Calculated properties

Q: What does r2SCAN+rVV10 give for a freestanding sheet of NbSe$_{2}$ [P6$_{3}$/mmc] (2-layer-thick film)?
A: The cleaving energy is 0.39 J/m².

Q: What does PW91 give for the (001) surface of Ti3Sn [Cmcm] (4.7 Å film) (remark: doubtful: it includes the strain energy of another functional's geometry)?
A: The surface energy is 1.57 J/m².

Q: What does rev-vdW-DF2 give for a freestanding sheet of SnPtS$_{2}$Se$_{2}$ [C2/m] (layer number N = 1)?
A: The IP is 5.56 eV.

Q: What does DFT-PBEsol give for phosphorus on the silicon site (PSi) (site 1 of 4) in ordered Sn$_{0.3}$Ge$_{0.3}$Si$_{0.4}$ [R3m] (25% P doping) (remark: doubtful)?
A: The DOS within ~0.4 eV of E$_{F}$ is 0.275 states/eV per atom.

Q: What does DFT (LDA) give for a neutral aluminum monovacancy (VAl) in AlBN$_{2}$ [R3m] (28-site supercell, all Δμ = 0 relative to the elemental phases) (remark: doubtful: it includes the strain energy of another functional's geometry)?
A: The formation energy is 8.20 eV.

Task: estimate the PET-OMAD-S (machine-learned potential) result for AgCuAs2S2 [Pmn21].
Answer: isotropic shear modulus μ (Hill approximation) 17.37 GPa and Young's modulus (Voigt–Reuss–Hill average) 47.87 GPa

Task: estimate the PBE+D3(BJ) result for a freestanding sheet of ordered In$_{0.5}$Ga$_{0.5}$Se [Pmn2$_{1}$] (2-layer-thick film).
Answer: cleaving energy 0.30 J/m²

Task: estimate the HSEsol result for a (001) slab of naquite (FeSi) (film 4.5 angstroms in thickness) (remark: doubtful).
Answer: IP 4.91 eV